Calculated properties

Crystal  Case  Functional  Remark  Mean hafnium-oxygen bond length to the surface before the kick [Å]  Mean hafnium-fluorine bond length to the surface before the kick [Å]  Initial length of the F–Hf bond to the surface [Å]  Intra-group Hf-F bond length in the unkicked structure [Å]  Group Bader charge q$_{Bader}$ before recoil [e]  QTAIM charge of the kicked Hf atom prior to the kick [e]
clean amorphous HfO$_{2}$ after replacing O with 2 F at 10.0 nm⁻²  recoil ejection of HfF from the surface, Hf at z$_{top}$ − 3.39 Å (z$_{top}$ = highest atom), HfF kicked as one unit along the outward normal with its shared ligands, bonded to the surface via 3 Hf-O, 2 Hf-F and 1 F-Hf, A = 1.19 nm², T = 0 K  r2SCAN  a learned potential made the glass  2.04  2.06  2.18  2.02  1.98  2.70